First-principles data

We ran r2SCAN+rVV10 on a surface O atom (bonded to 3 Ta; 2.8 Å below the surface's top heavy atom) of amorphous Ta2O5 with 4.7 OH per nm² (remark: one small patch, and a learned potential made the glass; the surface is metastable, as it has a lower form) and found that its O-Ta bond length (min) is 2.05 angstrom and its largest bonded O–Ta distance is 2.17 angstrom.